Simulation summary

| Formula | Symmetry | measured | Functional | Result |
|---|---|---|---|---|
| C3Hf4N | R-3m | - | r2SCAN | ρ 12.89 g/cm^3; decomposition energy (negative if stable) 8 meV atom⁻¹; atomization energy per atom 7.98 eV per atom; density of states at the Fermi level 0.14 per eV per atom |
| NiO4V | C2/c | - | r2SCAN+U | ρ 4.30 g/cm^3; decomposition energy (negative if stable) 122 meV atom⁻¹ |
| germanium ditelluride | I-42d | - | r2SCAN+rVV10 | ρ 5.36 g/cm^3; decomposition energy (negative if stable) 25 meV atom⁻¹; atomization energy per atom 3.04 eV per atom |
| Se6Ti3V | R-3 | - | r2SCAN | ρ 5.38 g/cm^3; decomposition energy (negative if stable) 3 meV atom⁻¹; atomization energy per atom 4.69 eV per atom; density of states at the Fermi level 0.47 per eV per atom |
| Mn5Ge | Cmmm | - | r2SCAN | ρ 6.90 g/cm^3; decomposition energy (negative if stable) 23 meV atom⁻¹; atomization energy per atom 3.42 eV per atom; density of states at the Fermi level 0.66 per eV per atom |
| K2Se5Sn2 | C2/c | - | r2SCAN+rVV10 | ρ 4.42 g/cm^3; decomposition energy (negative if stable) -7 meV atom⁻¹; atomization energy per atom 3.34 eV per atom |
| Ga2MgS2Se2 | R-3m | - | r2SCAN+rVV10 | ρ 4.07 g/cm^3; decomposition energy (negative if stable) -12 meV atom⁻¹; atomization energy per atom 3.82 eV per atom |
| CoCuLa3 | P-1 | - | r2SCAN | ρ 6.58 g/cm^3; decomposition energy (negative if stable) 65 meV atom⁻¹; atomization energy per atom 4.12 eV per atom; density of states at the Fermi level 0.89 per eV per atom |
| BaHo2Te4 | Pnma | - | r2SCAN+rVV10 | ρ 6.66 g/cm^3; decomposition energy (negative if stable) -41 meV atom⁻¹ |
| 2H-molybdenum ditelluride | P63/mmc | density 7.7 g/cm³ (hexagonal, 298 K), cohesive energy 4.05 eV per atom (heats of formation) | r2SCAN+rVV10 | ρ 7.57 g/cm^3; decomposition energy (negative if stable) -79 meV atom⁻¹; atomization energy per atom 3.98 eV per atom |
| ScTi2Co3 | P4/mmm | - | PBEsol | ρ 6.57 g/cm^3; decomposition energy (negative if stable) -2 meV atom⁻¹; density of states at the Fermi level 0.96 per eV per atom |
| F2O3Te2 | P-1 | - | r2SCAN+rVV10 | ρ 5.71 g/cm^3; decomposition energy (negative if stable) -20 meV atom⁻¹; atomization energy per atom 3.76 eV per atom |
| FeGa2Mn | P4/mmm | - | r2SCAN | ρ 7.72 g/cm^3; decomposition energy (negative if stable) 27 meV atom⁻¹; atomization energy per atom 3.55 eV per atom; density of states at the Fermi level 0.35 per eV per atom |
| InScTe3 | R3m | - | r2SCAN | ρ 5.29 g/cm^3; decomposition energy (negative if stable) 11 meV atom⁻¹; atomization energy per atom 3.59 eV per atom |
| Cs2Te2 | Pbam | - | r2SCAN | ρ 4.71 g/cm^3; decomposition energy (negative if stable) -33 meV atom⁻¹; atomization energy per atom 2.56 eV per atom |
| In2Te | Pnma | In2Te (phase not stated): density 6.47 g/cm³ | r2SCAN+rVV10 | ρ 6.14 g/cm^3; decomposition energy (negative if stable) 116 meV atom⁻¹; atomization energy per atom 2.78 eV per atom; density of states at the Fermi level 0.21 per eV per atom |